DFT results

Formula	Space group	Method	Volume per atom [A^3/atom]
Ca1 Mg3 O4	Pm$\bar{3}$m	rigid-ion Morse (force field)	10.9
Al1 Ga3 In2 Sb6	P31m	PBE+D4	31.1
Mo1 Re1 S2 Se2	Cm	PBE+D3(BJ)	18.3
ordered In$_{0.2}$Ga$_{0.6}$Al$_{0.2}$As	Cm	PET-OMAD-S (machine-learned potential)	23.8
Hf3ZrO8	P1	PBE	11.8
ordered SrHf$_{0.5}$Zr$_{0.25}$Ti$_{0.25}$O$_3$	P4/m	MACE-MPA-0 (machine-learned potential)	13.6
C1 Ge1 O8 Si2	P3	SevenNet-l3i5 (machine-learned potential)	14.1
Hf2CN	P4/mmm	LDA	11.6
In9Ga3Se6TeS5	P31m	PBE+D3(BJ)	27.6
Al2 Co1 Ni1	P2$_1$	PET-OMat-S (machine-learned potential)	12.2
ordered PbS$_{0.8}$Se$_{0.2}$	R$\bar{3}$m	PET-OMat-S (machine-learned potential)	27.6
Si2 Sn1	I$\bar{4}$m2	AM05	24.8